Calculated properties

SiO$_{2}$ (amorphous, ordinary density, from bond switching), one H2O molecule, most stable location in one simulation box, center-to-nearest-atom distance in undisturbed glass: 2.93 Å, shortest contact: H···O 2.04 Å
functional: r2SCAN+rVV10
remark: not checked against measurements; the glass is a bond-switching model
solution energy (from the free gas, negative if bound): -0.57 eV
zero-point correction to the solution energy: 0.08 eV

Ge dissolved interstitially in amorphous silicon nitride SiN:H with 20% H, q = +2, midgap Fermi level, mean over the most stable site in each supercell
functional: r2SCAN+rVV10 on r2SCAN geometries
remark: not checked against measurements; the glass is a bond-switching model; the guest binds to a flaw of the glass in some cells
solution energy (against bulk Ge): 3.01 eV
solution energy (against a free Ge atom): -1.05 eV

interstitial Na in amorphous ZrSiO$_{4}$, q = +1, midgap Fermi level, mean over the most stable site in each supercell
functional: r2SCAN+rVV10 on r2SCAN geometries
remark: not checked against measurements; a learned potential made the glass
solution energy (against bulk Na): -2.94 eV
solution energy (against a free Na atom): -4.08 eV

VN (P-6m2), W on V's site, rich limits set by the pure elements or spontaneous vacancies, ignoring other compounds
functional: RPBE on r2SCAN geometries
remark: not checked against measurements
solution energy (V-rich, W from bulk W): 1.19 eV
solution energy (N-rich, W from bulk W): -0.75 eV